First-principles data

Ba2AlSbO6 (space group No. 225) / GW (G₀W₀@PBE) / calculated minimum direct band gap 3.324 eV